Computed values

Formula	Symmetry	Case	Functional	Result
ScGaO3	R3, rhombohedral	neutral Ga interstitial, 40-atom host supercell	DSH	theoretical widest gap in the density of states around E_F 2.862 eV; theoretical highest occupied to lowest unoccupied eigenvalue gap 2.618 eV; total spin moment per cell 1 Bohr magnetons; maximum site-projected spin moment 0.109 Bohr magnetons
In2Ga2N3As	P3m1, trigonal	-	GGA-PBEsol	theoretical energy gap 0.00 eV
Ti2PtAl3	Cmmm	neutral Pt vacancy, 36-atom cell	HSE	D(E) averaged from about 0.4 eV below to about 0.4 eV above E_F 0.423 states/eV per atom
GeSi3	I-42d, tetragonal	(1 1 0) facet, H-passivated thin film, t = 11.6 Å	DFT-LDA	theoretical min. direct gap 0.865 eV
MgCr4S8	R-3m	Fe substituting for Cr (site 2 of 2), 1 in 8	DFT-LDA	D(E) averaged from about 0.4 eV below to about 0.4 eV above E_F 0.685 states/eV per atom; spin polarisation in the vicinity of the Fermi level 49.94 %; total spin moment per cell 19.44 Bohr magnetons; maximum site-projected spin moment 2.651 Bohr magnetons
Hg2NbF6	P-31m	(10-10) surface, 17.3 Å film	SevenNet-0 (machine-learned potential)	E_surf 0.10 J/m^2
Ti4C3O	Cmmm, orthorhombic	-	r2SCAN+D3(BJ)	D(E) averaged from about 0.4 eV below to about 0.4 eV above E_F 0.305 states/eV per atom
Pd8Te	I4/mmm, tetragonal	-	HSE	D(E) averaged from about 0.2 eV below to about 0.2 eV above E_F 0.639 states/eV per atom